Simulation summary

| Crystal | System | Functional | Remark | Transition level above valence band of monoclinic HfO2 (+2/+1) [eV] |
|---|---|---|---|---|
| missing O atom with 2 Y in place of 2 of its Hf neighbours near the interface of monoclinic HfO2(001) on amorphous SiO2 | 0.2 Å into the monoclinic HfO2 from interface 1 | HSE | one site in one model; a metastable level; the defect moves or rebonds away from this site; involves a charge at which the stack's own anions bond to each other; this method missed its lab check | 1.69 |